DFT results

Compound	System	Functional	Remark	Result
the reaction Ru(dmbd)(CO)3* → Ru(dmbd)(CO)2* + CO* on Ru(0001) precovered with 7.5 O per nm²	1.59 nm² cell, dmbd: 2,3-dimethylbutadiene	harmonic transition-state theory on optB88-vdW//rev-vdW-DF2	the same calculation in rev-vdW-DF2 missed its lab check on clean surfaces' barriers; an adsorbed state may be short-lived; may be too fast, as any rise to the separated fragments isn't counted	log10 kf(200 °C) in s⁻¹ 11.0; log10 kf(300 °C) in s⁻¹ 11.5; log10 kf(400 °C) in s⁻¹ 11.9
dissociation of adsorbed MoOCl2 into adsorbed MoOCl and Cl on Mo(110)	-	harmonic transition-state theory on optB88-vdW//rev-vdW-DF2	the same calculation in rev-vdW-DF2 missed its lab check on barriers	log10 kf(200 °C) in s⁻¹ 11.0; log10 kf(300 °C) in s⁻¹ 11.3; log10 kf(400 °C) in s⁻¹ 11.4; log10 of the reverse rate constant in s⁻¹ at 300 °C, per site at unit coverages 6.0